First-principles data

Within LDA, the (1 1 0) surface plane of Ti2CN [P4/mmm] (8.5 Å slab) (remark: doubtful: it includes the strain energy of another functional's geometry) is found to have a surface energy σ of 1.84 J/m².
The (0001) surface plane of ZrTi3 [P63/mmc] (7.0 Å slab) was studied in EAM (force field), where its surface energy σ equals 1.36 J/m².
The (0 0 1) surface plane of WMo [Imma] (4.4 Å slab) was studied in EAM (force field), where its surface energy σ equals 2.38 J/m².
The (1 0 0) surface plane of LiBiSeTe [Pmn21] (4.5 Å slab) was studied in PBEsol, where its surface energy σ equals 0.19 J/m².
Within revTPSS, the (001) surface of W2MoSiGe5 [C2] (20.2 Å film) (remark: doubtful: it includes the strain energy of another functional's geometry) is found to have a surface energy σ of 1.52 J/m².
The (0 1 0) surface plane of Ta4V [Fmmm] (4.6 Å slab) was studied in MACE-MPA-0 (machine-learned potential), where its surface energy σ equals 2.16 J/m².
The (110) surface of AlTaO4 [I41md] (9.2 Å film) was studied in LAK (remark: doubtful: it includes the strain energy of another functional's geometry), where its surface energy σ equals 1.31 J/m².
The (1 0 0) surface plane of Ga2Al3P2As3 [Imm2] (6.0 Å slab) was studied in PBEsol (remark: doubtful: it includes the strain energy of another functional's geometry), where its surface energy σ equals 0.89 J/m².
The (11-20) surface of YTaC2 [R-3m] (8.1 Å film) was studied in PET-OMat-S (machine-learned potential), where its surface energy σ equals 2.35 J/m².
Within MACE-MPA-0+D3(BJ) (machine-learned potential), the (001) surface of AgP2 [P21/c] (7.1 Å film) is found to have a surface energy σ of 1.16 J/m².
The (1 1 0) surface plane of sodium thallide (NaTl) [Pm-3m] (8.1 Å slab) was studied in vdW-DF2 (remark: doubtful: it includes the strain energy of another functional's geometry), where its surface energy σ equals 0.35 J/m².
The (1 0 1) surface plane of NiIn2 [I4/mcm] (8.4 Å slab) was studied in PBEsol (remark: doubtful: it includes the strain energy of another functional's geometry), where its surface energy σ equals 1.02 J/m².
Within r2SCAN, the (001) surface of alpha-PbO2-type SnO2 [Pbcn] (7.9 Å film) is found to have a surface energy σ of 1.74 J/m².
The (1 0 0) surface plane of ε-Au3In (9.4 Å slab) was studied in PET-OMAD-S (machine-learned potential), where its surface energy σ equals 0.81 J/m².
The (1 0 0) surface plane of PtNi3 [C2/m] (12.7 Å slab) was studied in EAM (force field), where its surface energy σ equals 2.25 J/m².
Within LDA, the (1 0 0) surface plane of TaSiAs [P4/nmm] (7.0 Å slab) (remark: doubtful: it includes the strain energy of another functional's geometry) is found to have a surface energy σ of 2.22 J/m².